Simulation summary

| Compound | Space group | System | Functional | Remark | Result | observed |
|---|---|---|---|---|---|---|
| LaInF6 | Fm-3m, no. 225 | biaxial ε∥ = +1%, (001) plane | r²SCAN | - | density 3.503 g/cc; mean NN distance 2.115 Å; shortest F–neighbor distance in the first coordination shell 2.073 Å; maximum first-shell bond length around fluorine 2.357 Å; out-of-plane strain ε⊥ for the (001) orientation -0.183 % | - |
| Sc3GaSe4Te2 | C2 | - | PBEsol | - | density 5.008 g/cc; mean NN distance 2.652 Å; a 6.604 Å; lattice constant b 12.39 Å; cell length c 6.604 Å; conventional-cell β 107.9 degrees | - |
| PtPbSeTe | Amm2, no. 38 | - | rVV10 | - | density 9.698 g/cc; mean NN distance 2.732 Å; a 3.987 Å; lattice constant b 4.153 Å; cell length c 12.59 Å; mean Pt-site bond distance (CN = 5) 2.802 Å | - |
| Ti3VCN | Imm2, no. 44 | - | r²SCAN | - | density 4.896 g/cc; mean NN distance 2.023 Å; a 4.060 Å; lattice constant b 4.218 Å; cell length c 8.737 Å; mean V-site bond distance (CN = 3) 2.026 Å | - |
| ReTiMoS6 | P3m1, no. 156 | - | r²SCAN+D3(BJ) | - | density 5.344 g/cc; mean NN distance 2.401 Å; a 3.246 Å; cell length c 17.79 Å; mean Re-site bond distance (CN = 6) 2.382 Å | - |
| Sc2In2Y3N7 | R3m | - | r²SCAN | - | density 6.191 g/cc; mean NN distance 2.343 Å; a 3.356 Å; cell length c 56.45 Å; mean Y-site bond distance (CN = 6) 2.393 Å | - |
| Ti5MoSb2 | P-4m2 | - | PBEsol | - | density 7.161 g/cc; mean NN distance 2.629 Å; a 5.115 Å; cell length c 5.130 Å; mean Mo-site bond distance (CN = 14) 2.969 Å | - |
| Pb7SnTe8 | Fm-3m, no. 225 | - | r²SCAN | - | density 7.773 g/cc; mean NN distance 3.245 Å; a 13.03 Å; mean Te-site bond distance (CN = 6) 3.258 Å | - |
| B3GaAlSb5 | R3m | - | r²SCAN | - | density 5.489 g/cc; mean NN distance 2.356 Å; a 3.952 Å; cell length c 49.51 Å; mean B-site bond distance (CN = 4) 2.364 Å | - |
| BaRhSnGe2 | I4mm, no. 107 | - | r²SCAN | - | density 7.274 g/cc; mean NN distance 2.731 Å; a 4.674 Å; cell length c 10.54 Å; mean Rh-site bond distance (CN = 5) 2.542 Å | - |
| Gd3GaO | P-4m2, no. 115 | - | PBEsol | - | density 8.929 g/cc; mean NN distance 2.542 Å; a 4.698 Å; cell length c 4.697 Å; mean Ga-site bond distance (CN = 12) 3.322 Å | - |
| Mg2Cd4TeSSe4 | C2/m, no. 12 | - | r²SCAN | - | density 5.940 g/cc; mean NN distance 2.747 Å; a 6.942 Å; lattice constant b 12.02 Å; cell length c 6.919 Å; conventional-cell β 109.4 degrees | - |
| Ca2CoPt3 | R-3m, no. 166 | - | r²SCAN | not the ground state | density 11.14 g/cc; mean NN distance 2.743 Å; a 5.489 Å; cell length c 12.41 Å; mean Co-site bond distance (CN = 6) 2.605 Å | - |
| Zr2Ni2GeSi | P4mm, no. 99 | - | r²SCAN | - | density 7.182 g/cc; mean NN distance 2.512 Å; a 3.803 Å; cell length c 6.402 Å; mean Zr-site bond distance (CN = 13) 3.009 Å | - |
| MnCo2Sn | Fm-3m | -1.5% uniaxial strain along [110] | r²SCAN | - | density 9.248 g/cc; mean NN distance 2.557 Å; shortest Co–neighbor distance in the first coordination shell 2.556 Å; maximum first-shell bond length around cobalt 2.587 Å; mean lateral strain ε_lat 0.419 % | - |
| NbV3CN3 | P3m1, no. 156 | - | r²SCAN | - | density 6.705 g/cc; mean NN distance 2.085 Å; a 2.818 Å; cell length c 10.79 Å; mean V-site bond distance (CN = 6) 2.082 Å | - |
| Ti3WCu2 | P4/mmm, no. 123 | - | r²SCAN | - | density 8.442 g/cc; mean NN distance 2.668 Å; a 3.154 Å; cell length c 8.990 Å; mean Cu-site bond distance (CN = 14) 2.861 Å | - |
| Nb3C2P | P63/mmc | - | r²SCAN | - | density 7.241 g/cc; mean NN distance 2.287 Å; a 3.225 Å; cell length c 17.00 Å; Nb-site bond distance averaged over the first neighbor shell 2.244 Å | - |
| TiW3CN3 | P-6m2, no. 187 | - | r²SCAN | - | density 13.50 g/cc; mean NN distance 2.171 Å; a 5.757 Å; cell length c 2.800 Å; mean Ti-site bond distance (CN = 6) 2.167 Å | - |
| NaNO2 | Amm2 | - | r²SCAN | - | density 2.246 g/cc; mean NN distance 1.575 Å; a 3.082 Å; lattice constant b 5.360 Å; cell length c 6.175 Å; mean Na-site bond distance (CN = 10) 2.705 Å | NaNO2 (orthorhombic, Imm2): density = 2.16 g/cm³ |
| Sr4AsBiO | I4mm, no. 107 | - | r²SCAN | - | density 5.156 g/cc; mean NN distance 2.790 Å; a 4.909 Å; cell length c 17.38 Å; mean As-site bond distance (CN = 9) 3.374 Å | - |
| CaNbO3 | Imma, no. 74 | - | r²SCAN | - | density 4.870 g/cc; mean NN distance 2.096 Å; a 5.619 Å; lattice constant b 7.840 Å; cell length c 5.604 Å; mean Ca-site bond distance (CN = 12) 2.814 Å | - |
| Ru2W2CN | I-4m2, no. 119 | - | r²SCAN | - | density 13.82 g/cc; mean NN distance 2.051 Å; a 4.220 Å; cell length c 8.037 Å; mean Ru-site bond distance (CN = 3) 2.123 Å | - |
| BaSr2BPO3 | P63mc, no. 186 | - | r²SCAN | - | density 4.162 g/cc; mean NN distance 2.073 Å; a 5.335 Å; cell length c 13.02 Å; avg. distance from Sr to its 3 NNs 2.581 Å; avg. distance from Ba to its 3 NNs 2.723 Å | - |
| Ru2Ir | P63/mmc, no. 194 | - | r²SCAN | - | density 15.90 g/cc; mean NN distance 2.635 Å; a 2.712 Å; cell length c 12.93 Å; mean Ir-site bond distance (CN = 12) 2.702 Å | - |
| CdHg3Zn4Te8 | P3m1, no. 156 | - | r²SCAN | - | density 6.492 g/cc; mean NN distance 2.713 Å; a 4.476 Å; cell length c 29.44 Å; mean Te-site bond distance (CN = 4) 2.750 Å | - |
| LaZn4Pd | F-43m, no. 216 | - | r²SCAN | - | density 7.978 g/cc; mean NN distance 2.777 Å; a 7.501 Å; mean Zn-site bond distance (CN = 6) 2.652 Å | - |
| Hf2Pt2ZnHg | P-1, no. 2 | - | r²SCAN | - | density 15.66 g/cc; mean NN distance 2.716 Å; avg. distance from Zn to its 12 NNs 2.920 Å; avg. distance from Hg to its 12 NNs 2.969 Å | - |
| B2 PdAl | - | - | r²SCAN | - | density 7.793 g/cc; mean NN distance 2.643 Å; a 3.052 Å; mean Al-site bond distance (CN = 8) 2.643 Å | density = 7.812 g/cm³ (cubic, phase stable above 1128 K, X-ray), a = 3.053 Å (B2, high-temperature phase, 560-700 C) |
| NaTlO | R-3m | - | HSE06+D3 | - | density 7.269 g/cc; mean NN distance 2.372 Å; a 3.675 Å; cell length c 28.52 Å; mean Na-site bond distance (CN = 4) 2.308 Å | - |
| Ba3Y | P4/mmm | - | r²SCAN | - | density 3.820 g/cc; mean NN distance 4.034 Å; a 4.547 Å; cell length c 10.53 Å; mean Y-site bond distance (CN = 8) 3.898 Å | - |
| RuNi2Al2Ge | I4/mmm, no. 139 | - | r²SCAN | - | density 7.730 g/cc; mean NN distance 2.513 Å; a 4.182 Å; cell length c 16.95 Å; avg. distance from Al to its 14 NNs 2.685 Å; avg. distance from Ge to its 14 NNs 2.702 Å | - |